| Crystal | Symmetry | System | Functional | Average DOS within approximately ±0.4 eV of the Fermi level [states/eV per atom] |
|---|---|---|---|---|
| Ru$_2$PdNiSiGe$_3$ | P1 | P1 atomic arrangement with 50% mixed pairs | hybrid DFT (HSE06) | 0.229 |